First-principles data

According to DFT (r2SCAN), TiNbH4 (titanium niobium hydride) (P4/mmm, #123) has a r2SCAN square-wire resistivity ρ (w = 8 nm, T = 300 K) of 32.0 μΩ cm.
At the DFT (r2SCAN) level, SrPdPtH3 (strontium palladium platinum hydride) (I4mm, #107) shows a r2SCAN square-wire resistivity ρ (w = 8 nm, T = 300 K) of 40.8 μΩ cm.
At the DFT (r2SCAN) level, ThBe2H2 (thorium beryllium hydride) (P-3m1, #164) shows a r2SCAN square-wire resistivity ρ (w = 8 nm, T = 300 K) of 71.6 μΩ cm.
According to DFT (r2SCAN), ScTiB2C (R3m, #160) has a r2SCAN square-wire resistivity ρ (w = 8 nm, T = 300 K) of 28.1 μΩ cm.